Calculated properties

Task: estimate the r2SCAN result for a Ti5Ga3Al(10-10) slab (space group P63/mcm, hexagonal).
Answer: specific surface energy 1.70 J/m²

Q: What does HSE06 give for ordered Sr0.75Ca0.25SnO3 (space group Pm, monoclinic)?
A: The formation enthalpy is -2.27 eV per atom.